Simulation summary

When Be_B-Be_B in h-BN (P63/mmc) (at the measured lattice, charge -1, spin 1/2, about C2 symmetry, nucleus: Be with 3 N at 1.55 to 1.58 Å, part of the defect, 1.58 Å from the atom with the most spin, mean of 2 alike) is calculated with r2SCAN on HSE06 geometries, the isotropic ⁹Be HFCC a_iso is 4.74 MHz, the axial component b of the beryllium-9 hyperfine tensor (A∥ = A_iso + 2b) is -2.01 MHz, the ⁹Be quadrupole coupling constant is 2.24 MHz and the net unpaired spin inside the atomic Voronoi polyhedron is 0.015 electrons.